Simulation summary

wurtzite GaN [P63mc], Sb on N's site, charge +1, spin 1/2, about C1 symmetry, nucleus: Sb with 4 Ga at 2.40 to 2.48 Å, part of the defect and with the most spin; HSE06 (remark: the isotropic part lacks core polarization); principal component of the ¹²¹Sb hyperfine A tensor with the lowest absolute value -561 MHz; intermediate-magnitude principal value of the ¹²¹Sb hyperfine tensor -565 MHz; ¹²¹Sb A-tensor eigenvalue with the largest absolute value 649 MHz
w-AlN, substitutional gold impurity at the aluminum site; DD-RSH-CAM; shortest Au–N bond length, q = -1 2.16 angstrom; off-center displacement of Au (charge state -1) 0.06 angstrom; shortest Au–N bond length, q = -2 2.21 angstrom; off-center displacement of Au (charge state -2) 0.18 angstrom